{"compound": "K2Ag2SeTe", "space_group": "P-6m2", "method": "MACE-MPA-0 (machine-learned potential)", "atomic volume [Å³ per atom]": 31}